DFT results

Neutral Mn on the Fe site ($\mathrm{Mn_{Fe}}$) (next to 2 Mn and 6 Si) in MnFeSi (space group P3m1) (periodic cell with 36 atoms) was studied in PBEsol (remark: not the ground state; doubtful: the moment doesn't fit the electron count, so bands are partly filled on this k-mesh), where its calculated energy gap between occupied and unoccupied states equals 0.000 eV.